Simulation summary

- LaCuO3 in Imma, neutral O interstitial (O_{i}), relative to the pure elements, supercell of 40 atoms: r2SCAN formation energy 4.5 eV